crystal	symmetry	functional	m*_DOS,h (HSE06) [m_0]
Sr2CdSbP	No. 36	HSE06 with spin-orbit coupling where it matters, at 300 K	0.61